Calculations on Li2MnF6 [P-31c] (spins alternating (0001) planes) with PBE yield a largest atomic spin magnetic moment of 2.717 Bohr magnetons and an energy referenced to the solution from a ferromagnetic initial guess of 0.39 meV per Mn atom.
Calculations on copper cobalt tin selenide (Cu2CoSnSe4) [C2] with LDA yield a largest atomic spin magnetic moment of 1.863 Bohr magnetons.